DFT results

At the SevenNet-l3i5 (machine-learned potential) level, Bi3Nb4Sc4As (Amm2) shows a highest zone-centre vibration of the computed cell of 217.3 cm⁻¹ and an energy of mixing from ScNbBi and ScNbAs in the I4/mmm structure of 19.80 meV/atom.
At the SevenNet-0 (machine-learned potential) level, Cd4Te3Se (P-43m) shows a highest zone-centre vibration of the computed cell of 149.4 cm⁻¹ and an energy of mixing from CdSe and CdTe in the F-43m structure of 5.541 meV/atom.
According to MACE-MPA-0 (machine-learned potential), Au3CuZrLi (R3m) has a highest zone-centre vibration of the computed cell of 295.4 cm⁻¹.
According to PET-OMat-S (machine-learned potential), Cs2K4I5Br (Amm2) has a highest zone-centre vibration of the computed cell of 106.2 cm⁻¹ and an energy of mixing from CsK2Br3 and CsK2I3 in the I4/mmm structure of 7.954 meV/atom.